Simulation summary

Q: What does TASK give for the N_O substitutional defect near the amorphous SiO2–amorphous InGaZnO4 interface, model 2 (1.5 Å into the amorphous InGaZnO4 from interface 1) (remark: one site in one model; includes a wider rearrangement of the stack; an unsure charge correction; the same calculation in HSE06 missed its lab check)?
A: The trap energy ET − EV for the +5/+1 transition, with respect to the a-InGaZnO4 valence band is 1.07 eV.